r2SCAN+rVV10+SOC run on orthorhombic tungsten tin sulfide WSnS4 [Pmmn], 2D slab, 2 layers finished: E_vac − EF = 6.1 eV